Calculated properties

Compound & System & Functional & Remark & Result \\
\hline
As_Ga close to the Al$_2$O$_3$–In$_{0.5}$Ga$_{0.5}$As(001) interface, In$_{0.5}$Ga$_{0.5}$As As-terminated & depth 5.4 Å in In$_{0.5}$Ga$_{0.5}$As from interface 2, the lower (001) In$_{0.5}$Ga$_{0.5}$As face, As-terminated, in contact with Al$_2$O$_3$, bonded to 4 As & HISS & one site in one model; the same calculation in HSE06 missed its lab check & thermodynamic charge transition level ε(+2/+1) referenced to the In$_{0.5}$Ga$_{0.5}$As valence band maximum 0.17 eV; thermodynamic charge transition level ε(+1/0) referenced to the In$_{0.5}$Ga$_{0.5}$As valence band maximum 0.45 eV \\
interface-adjacent H interstitial at the coherent In$_{0.5}$Ga$_{0.5}$As/InP(001) heterointerface & in InP, 7.0 Å from interface 1, +1 charge state attached to 1 P, -1 charge state attached to 1 In & TASK & one site in one model; one charge is only metastable; its depth differs with its charge; the same calculation in HSE06 missed its lab check & thermodynamic charge transition level ε(+1/0) referenced to the In$_{0.5}$Ga$_{0.5}$As valence band maximum 1.12 eV \\